{"formula": "NiPbH6", "sg": "R-3m", "xc": "PBEsol", "formation energy [eV per atom]": 0.16}
{"formula": "Sr2B2O5", "sg": "Immm", "xc": "r²SCAN", "formation energy [eV per atom]": -2.97}
{"formula": "GeSi8C", "sg": "R3m, #160", "xc": "HSE06", "formation energy [eV per atom]": 0.22}
{"formula": "Mo3SSe5", "sg": "Cm, #8", "xc": "r2SCAN+D3(BJ)", "formation energy [eV per atom]": -0.80}
{"formula": "AgInSeTe", "sg": "R3m, #160", "xc": "MACE-MPA-0 (machine-learned potential)", "formation energy [eV per atom]": -0.31}
{"formula": "CdI2", "case": "sheet", "xc": "PET-MAD-S 1.6 (machine-learned potential)", "formation energy [eV per atom]": -0.86}
{"formula": "Ag2InF5", "sg": "Cmcm, #63", "xc": "PBEsol", "formation energy [eV per atom]": -1.65}
{"formula": "HoMg2", "sg": "Fd-3m, #227", "xc": "PBEsol", "formation energy [eV per atom]": 0.01}
{"formula": "K2CaI4", "sg": "I4/mmm, #139", "xc": "MS-B86bl", "formation energy [eV per atom]": -1.57}
{"formula": "Y2Ni3MnGe4", "sg": "P-4m2, #115", "xc": "MS-PBEl", "remark": "doubtful: it includes the strain energy of another functional's geometry", "formation energy [eV per atom]": -0.70}
{"formula": "Y3In3ZrTe8", "sg": "R-3m, #166", "xc": "PET-OMAD-S (machine-learned potential)", "formation energy [eV per atom]": -0.94}
{"formula": "NiAgIn4", "sg": "P4/mmm, #123", "xc": "r2SCAN+rVV10", "remark": "doubtful: it includes the strain energy of another functional's geometry", "formation energy [eV per atom]": -0.12}
{"formula": "SnPt2Se6", "sg": "C2/m, #12", "xc": "r2SCAN+rVV10", "formation energy [eV per atom]": -0.46}
{"formula": "Be2Si2P3As", "sg": "Pm, #6", "case": "P1 order with 50% unlike pairs", "xc": "r²SCAN", "formation energy [eV per atom]": -0.33}
{"formula": "Pb4SnS5", "sg": "R-3m, #166", "xc": "HSE06", "formation energy [eV per atom]": -0.51}
{"formula": "Lu4PdPtAl2", "sg": "Pmm2, #25", "xc": "PBEsol", "formation energy [eV per atom]": -0.70}
{"formula": "ZrNi2Ge", "sg": "P63/mmc", "xc": "PBEsol", "formation energy [eV per atom]": -0.68}
{"formula": "Sn3PtS6Se2", "sg": "P3m1, #156", "xc": "vdW-DF-C09", "remark": "doubtful: it includes the strain energy of another functional's geometry", "formation energy [eV per atom]": -0.52}
{"formula": "Ni2GaSnAl", "sg": "P2/m, #10", "xc": "PBEsol", "formation energy [eV per atom]": -0.41}
{"formula": "AuAlTe2", "sg": "I-42d, #122", "xc": "HSE06", "formation energy [eV per atom]": -0.41}
{"formula": "VSnPtTe6", "sg": "Cm, #8", "xc": "MACE-MPA-0 (machine-learned potential)", "formation energy [eV per atom]": -0.29}
{"formula": "Ag8Pb", "sg": "I4/mmm, #139", "xc": "r2SCAN+rVV10", "formation energy [eV per atom]": 0.04}
{"formula": "YRu3AlAs", "sg": "P-6m2", "xc": "RPA@r2SCAN", "remark": "doubtful: it includes the strain energy of another functional's geometry", "formation energy [eV per atom]": -0.43}
{"formula": "Y3NiZn2Al3", "sg": "P-62m", "xc": "PBEsol", "formation energy [eV per atom]": -0.55}
{"formula": "AgNiCuAl", "sg": "Pmmm", "xc": "PBEsol", "formation energy [eV per atom]": -0.18}
{"formula": "LaCoGeN", "sg": "P4/nmm, #129", "xc": "HSE06", "remark": "doubtful: it includes the strain energy of another functional's geometry", "formation energy [eV per atom]": -0.75}
{"formula": "GaSCl", "sg": "R3m", "xc": "PET-MAD-S 1.6+D3(BJ) (machine-learned potential)", "formation energy [eV per atom]": -1.13}
{"formula": "Mo4N3", "sg": "C2/m, #12", "xc": "PET-MAD-S 1.6 (machine-learned potential)", "formation energy [eV per atom]": -0.47}
{"formula": "NbCoNi", "sg": "Cmcm, #63", "xc": "LDA", "formation energy [eV per atom]": -0.27}
{"formula": "Cs2US4", "sg": "I4/mmm, #139", "xc": "PBEsol", "formation energy [eV per atom]": -1.33}
{"formula": "Mg4RuCu3", "sg": "P4/mmm, #123", "xc": "PBEsol", "formation energy [eV per atom]": 0.00}
{"formula": "Li2CrBr4", "sg": "C2/m, #12", "xc": "r²SCAN", "formation energy [eV per atom]": -1.54}